Calculated properties

* Ge2AsS2 in C2/m: r2SCAN+D4 average volume per atom 24.0 Å³ per atom
* Hg8Bi in P-1: r2SCAN crystallographic density Dx 12.00 g/cc, cohesive energy per atom 0.64 eV atom⁻¹, total DOS at the Fermi energy 0.32 per eV per atom
* TmMg7 in Cmcm, (010) surface: r2SCAN (remark: on (010), next to Mg) final-state energy for H2 dissociation onto adjacent sites (r2SCAN) 0.07 eV
* SrSi2 in Pnma: r2SCAN+rVV10 K0 41 GPa [experimental value: SrSi2 (SrSi2 type, P4332): bulk modulus 50.3 GPa]